With Boltzmann equation in r2SCAN+U, we obtain for CuAu2RuO4 in P2/m a relative contribution of phonon coherences to the lattice thermal conductivity at room temperature (BTE, r2SCAN+U) of 3.00 % and a mean fractional phonon linewidth ⟨Γ/ω⟩ at room temperature from r²SCAN+U of 2.1 %. Calculations on CaZnSi₃O₈ in P-1 with r2SCAN yield a shear elastic modulus of 42 GPa and a Young's modulus (Y) of 108 GPa. With Boltzmann equation in PBEsol, we obtain for AgGaTeS in Cc (temperature: 300) a PBEsol-BTE ⟨κ_lat⟩ at room temperature of 1.34 W/(m K), a lattice thermal conductivity along the least conductive direction at room temperature (BTE, PBEsol) of 1.21 W/(m K), a lattice thermal conductivity anisotropy κ_max/κ_min at room temperature (PBEsol, BTE) of 1.29, a mean relative phonon linewidth at room temperature (BTE, PBEsol) of 2.93 % and a fraction of lattice thermal conductivity due to wave-like tunneling at room temperature from the Boltzmann transport equation with PBEsol of 5.61 %. Calculations on NiRhTeO₆ in P4₂nm (temperature: 300) with Boltzmann equation in PET-OMat, on a structure that the potential relaxed and DFT didn't yield a mode-averaged relative phonon linewidth ⟨Γ/ω⟩ (MLFF + BTE, 300 K) of 0.97 %, a relative coherence contribution to the lattice thermal conductivity at room temperature (BTE, machine-learned potential) of 1.71 %, a MLIP-BTE ratio of four-phonon to total scattering for heat-conducting modes at room temperature of 10.8 % and a cutoff MFP giving half of the total lattice thermal conductivity at room temperature by the BTE with a machine-learned force field of 62.2 nm. Calculations on a (111)-oriented CaAgGa₆ surface in P4/mmm with r2SCAN yield a surface energy σ of 0.77 J/m^2. Calculations on Sc₄SbTe₃ in I4/mmm with r2SCAN+D4 yield a ratio of the second-largest to the largest principal plasma energy of 1 and a flat-surface solar absorptance of 57 %. Experiment gives GaN (F-43m) a band gap of 3.28 eV (zincblende). Calculations on zinc-blende GaN in F-43m with HSE06 yield a computed lowest direct bandgap of 3.00 eV. Calculations on pyrochlore Dy₂V₂O₇ with r2SCAN yield a K0 of 216 GPa. Calculations on YSe₂ in Immm with HSE06 yield a computed lowest direct bandgap of 1.49 eV. With r2SCAN, we obtain for the (10-1) surface of Ag2CdSiSe2S2 in Pc a surface energy σ of 0.36 J/m^2. Calculations on Ni₁₁NbO₈(BO₃)₄ in Pm with r2SCAN+U yield a shear elastic modulus of 72 GPa and a Young's modulus (Y) of 190 GPa. Calculations on GdCo₃Si₂ in Imma with r2SCAN yield a shear elastic modulus of 115 GPa and a Young's modulus (Y) of 284 GPa.